Computed values

compound  symmetry  case  functional  remark  mean electron mass [electron masses]
FeRbTe2  C2/c  +1.5% equibiaxial strain in (100)  PBE  doubtful  2.30
Pb3ZrTi2O9  P4mm  -1% uniaxial strain along [001]  PW91  -  0.78
smithsonite (ZnCO3)  R-3c  +1.5% biaxial strain in the (0001) plane  PBEsol  -  0.65
ordered Rb0.5Na1.5O  P-3m1  with the lattice vectors of RbAg3O2  PBE  doubtful: the gap is so narrow that the bands may be inverted  0.22
La2MgO4  I4/mmm  +0.75% shear deformation between [110] and [001]  PBEsol  -  0.55
ordered Sn0.5Ge0.5Se  Pmc2_1  +1.5% equibiaxial strain in (001)  rev-vdW-DF2  -  0.25
Mn2O8SSe  Amm2  -1% equibiaxial strain in (001)  PBE  doubtful  1.33
GaN3ScY  Imm2  -  PBEsol  -  0.34